Computed values

According to r²SCAN, Ru substituting for Si at the coincidence interface of C54 TiSi2(001) with Ru(0001) (most stable site, one solute atom per 0.79 nm², matched at 1:3 surface cells, rotated by 29.9°, Ru strained by 2% and 1.4%, with a the shortest axis and c the longest) (remark: an idealized interface, with no sites tried inside the Ru) has a closest Ru-Si separation at the solute atom of 2.50 Å, a closest Ru-Ti separation at the solute atom of 2.50 Å, a distance between the ruthenium solute and its closest ruthenium neighbor of 2.71 Å, a Bader charge on the Ru solute atom of -0.73 e and a ruthenium solute atomic volume from Voronoi analysis of 13.5 Å³.